Calculated properties

harmonic transition-state theory on rev-vdW-DF2 run on step Ru(CH2CHCHCH2)* + O* ⟶ CH2CHCHCH2O* + Ru* on the Ru(10-15) slab (remark: this method missed its lab check on barriers; an earlier saddle may be higher) finished: base-10 logarithm of the per-site forward rate constant in s⁻¹ at 200 °C and unit coverages = -12.7, base-10 logarithm of the per-site forward rate constant in s⁻¹ at 300 °C and unit coverages = -8.2, base-10 logarithm of the per-site forward rate constant in s⁻¹ at 400 °C and unit coverages = -5.1, log10 of the reverse rate coefficient in s⁻¹ per surface site at 300 °C, for unit coverages of the reacting species = 2.0
harmonic transition-state theory on rev-vdW-DF2 run on dissociation of adsorbed H2O into adsorbed OH and H on the Al/Ni-terminated NiAl(110) surface (remark: this method missed its lab check on barriers) finished: log10 of the forward rate coefficient in s⁻¹ at 200 °C = 8.0, log10 of the forward rate coefficient in s⁻¹ at 300 °C = 8.8, log10 of the forward rate coefficient in s⁻¹ at 400 °C = 9.3, log10 of the reverse rate coefficient in s⁻¹ per surface site at 300 °C, for unit coverages of the reacting species = 4.0, log10 of the reactive sticking probability at 300 °C = -2.0